Simulation summary

DFT-HSE06 predicts that OsNi6Cu (space group P4/mmm) has an atomic volume of 11.0 Å^3/atom.

DFT-r2SCAN predicts that Ba$_{3}$Ce$_{4}$O$_{9}$ (space group #146) has a net magnetic moment μ of 0.25 μB/atom.

DFT (LDA) gives FeRh$_{4}$CuGa$_{2}$ (space group #123) a near-Fermi-level density of states (DOS, window half-width ≈ 0.2 eV) of 0.533 states/eV per atom, a spin polarisation of the electronic states near the Fermi level of -5.19 % and a maximum spin magnetic moment on a single atom of 3.115 μB.

DFT-PBEsol predicts that β-TaNO (under 10 GPa) has a conduction-band effective mass of 0.72 m_e.